DFT results

Calculations on In_i near the a-Al2O3/a-InGa3Zn2O8 interface (5.7 Å into the amorphous InGa3Zn2O8 from interface 2, bonded to 6 O at charge +3, bonded to 1 In + 3 O at charge +1) with DFT-HSE06 (remark: one site in one model; shallow levels aren't counted) yield a stable charge state across the a-InGa3Zn2O8 band gap of 3 e.